Computed values

r2SCAN meta-GGA run on SrPdAl₆ [P4/mmm, #123], (103) surface plane finished: surface energy = 1.2 J m⁻²